DFT results

1. C15 CaAl₂, (001) biaxial strain, ε = +2%: PBEsol calculated bandgap 0.00 eV
2. HfSeTe (P-3m1): r2SCAN+rVV10 (remark: doubtful: it includes the strain energy of another functional's geometry) ΔH_f -1.08 eV per atom
3. MnZnO2 (Pmc21): WC (remark: doubtful) DOS within ~0.2 eV of E_F 0.074 states/eV per atom, spin polarisation in the vicinity of the Fermi level 75.25 %
4. Ca6SiGeO2 (Imm2): PBE volume 21.2 Å^3/atom